{"formula": "SnPdS2", "sg": "R-3m, no. 166", "xc": "SG4", "lowest zone-center optical phonon frequency (negative if imaginary) [cm-1]": 100.2}